DFT results

## Cl out-diffusion at the Si/Ti-terminated C54-TiSi2(131) surface, axes a < b < c, 1.4 Cl atoms/nm², from its most stable site 2.15 to 4.3 Å deep to that on the surface
RPBE on rescaled rev-vdW-DF2 geometries results
remark: not checked against measurements; a host atom moved far off its site; metastable, as a structure with a displaced host atom lies over 1 eV lower; the saddle leads to a state with a displaced host atom; not the effective barrier, as the route passes a lower minimum that would trap the atom
energy of the saddle point relative to the starting site, without zero-point energy: 0.07 eV